First-principles data

At the r2SCAN level, Sr2In5Ga3 in P-4m2 shows a ΔHf of -0.41 eV per atom.
At the r2SCAN level, Y3ReO8 in P21/c shows an effective mass mn* for electrons 27° away from [101] of 1.4 m_0, an electron effective mass along b of 2.5 m_0 and an effective mass mn* for electrons 12° away from [10−1] of 18 m_0.
According to r2SCAN, Na2BrF8 in C2/m, No. 12 has a μ0M of 0.076 T.
At the r2SCAN+rVV10 level, Cs4GaCl5 in I4, No. 79 shows a cell volume per atom of 37.9 Å³/atom.
According to r2SCAN, Fe2Cu2Al3 in Cmmm, No. 65 has a DOS at the Fermi level of 0.27 per eV per atom.
At the r2SCAN+rVV10 level, H2TeO4 in P2_1/c, No. 14 shows an avg. Bader vol. (H) of 1.7 Å3, an avg. Bader vol. (Te) of 8.3 Å3 and an avg. Bader vol. (O) of 13.6 Å3.
At the r2SCAN level, TiTa2Rh9 in P4/mmm, No. 123 shows a K0 of 274 GPa.
At the r2SCAN level, Na2ZrSi4O11 in C2/c, No. 15 shows an avg. Bader vol. (Na) of 9.4 Å3, an avg. Bader vol. (Zr) of 10.0 Å3, an avg. Bader vol. (Si) of 2.8 Å3 and an avg. Bader vol. (O) of 17.7 Å3.
According to r2SCAN, HoRh2Ge2 in I4/mmm, No. 139 has a hyperbolic spectral bandwidth Δ(ħω) of 0.00 eV and an average interband contribution to Im(ε) in the 800–2500 nm range of 31.
At the r2SCAN+rVV10 level, the 119Sn Mössbauer spectrum of rock-salt SnSb in Fm-3m shows a tin isomer shift referenced to SnO2 or CaSnO3 of 2.50 mm/s and a quadrupolar splitting for Sn of 0.00 mm/s.
According to r2SCAN, Mg2Au2SbAs in Pm has a number of electrons in occupied 5d states per Au atom of 9.7, a barycentre of the filled part of the Au 5d band referenced to the Fermi energy of -6.02 eV, a number of electrons in occupied 5s states per Sb atom of 1.8, a barycentre of the filled part of the Sb 5s band referenced to the Fermi energy of -10.39 eV, a number of electrons in occupied 5p states per Sb atom of 4.2 and a barycentre of the filled part of the Sb 5p band referenced to the Fermi energy of -4.02 eV.
At the r2SCAN level, Mg2RhPt5 in Pbam shows a cell volume per atom of 15.0 Å³/atom.